Computed values

| Formula | Symmetry | Theory | Remark | Magnetization M [Bohr magnetons per atom] |
|---|---|---|---|---|
| SrCeN2 | R-3m | DFT-PBE | - | 0.00 |
| LiScVO4 | Imma | r2SCAN+U | - | 0.00 |
| Mn3FeO4F4 | C2 | r2SCAN+U | - | 0.58 |
| NaGdTiGeO6 | Pc | r2SCANh | - | 0.70 |
| Cu2CoS2 | I-4m2 | r2SCAN+rVV10 | - | 0.00 |
| Fe(SeO4)F | C2/c | r2SCAN+U | - | 0.00 |
| Li2NiO2F | C2/m | r2SCAN+U | - | 0.00 |
| TaPtSi | P-62m | DFT-PBE | - | 0.00 |
| Al6C3N2 | R-3m | DFT-PBE | - | 0.00 |
| ReCo2Pd2 | I4/mmm | DFT-r2SCAN | - | 0.00 |
| Na2NiFeO4 | Pc | r2SCAN+U | the magnetic order is undecided | 0.75 |
| InAsO4 | Cmcm | r2SCANh | - | 0.00 |
| HgAsO3 | P-31m | DFT-r2SCAN | - | 0.00 |
| Nb2WB2 | P4/mbm | DFT-PBE | - | 0.00 |
| CdFeF4 | P2_1/c | r2SCAN+U | - | 0.00 |
| Sc3SiC | P4/mbm | DFT-PBE | - | 0.00 |